Calculated properties

compound  space group  case  method  remark  result
NiPt2TiSi4  Pm  -  MACE-MPA-0 (machine-learned potential)  -  minimum optical phonon frequency ω_min at the Γ point (imaginary modes negative) 72.00 cm^-1
GeSi7  C2/m  biaxial ε_∥ = -1.5%, (010) plane  GGA-PBEsol  -  elastic strain energy 5.841 meV atom⁻¹; mean in-plane stress (negative in compression) -3.072 GPa
BiIn  Immm  uniaxial ε_[100] = +1%, ε_⊥ = 0  GGA-PBEsol  doubtful  elastic strain energy 1.035 meV atom⁻¹
NiPtFe  P3m1  -  GGA-PBEsol  -  net magnetic moment μ 1.24 μ_B/atom
Zn7MgO8  Pm  under uniaxial strain of -1% in the [001] direction  WC  -  harmonic average of the effective mass of holes over crystal directions 0.560 m_0
simple cubic Bi  Pm-3m  -  LDA  doubtful  ⟨v_F⟩ 16.74 10⁵ m/s
Sn2CGe  P3m1  -  GGA-PBEsol  -  V/N 21.6 Å^3/atom
WVO5  Pnma  -  PBE+U  -  calculated lowest unoccupied minus highest occupied band energy on the Brillouin-zone sampling grid (can exceed the band gap, 0 if smaller than 0.1 eV) 0.00 eV
Sb3B5N8  Pmm2  -  r2SCAN+rVV10  doubtful: it includes the strain energy of another functional's geometry  formation energy from the elements 0.01 eV per atom
spinel V2LiO4  -  biaxial ε_∥ = +1.5%, (001) plane  r²SCAN  -  net magnetic moment μ 0.43 μ_B/atom
Pt3Ni5Si4  P3m1  +2.25% biaxial strain in the (10-10) plane  GGA-PBE  -  density of electronic states g(E) within roughly 0.4 eV on either side of the Fermi level 0.415 states/eV per atom
L21 SnMnNi2  -  biaxial ε_∥ = -0.8%, (111) plane  LDA  -  density of electronic states g(E) within roughly 0.2 eV on either side of the Fermi level 0.696 states/eV per atom; ⟨v_F⟩ 4.022 10⁵ m/s; electron spin polarization in an energy window around E_F -31.06 %; largest atomic spin magnetic moment 3.185 Bohr magnetons; elastic strain energy 1.837 meV atom⁻¹; mean in-plane stress (negative in compression) -2.755 GPa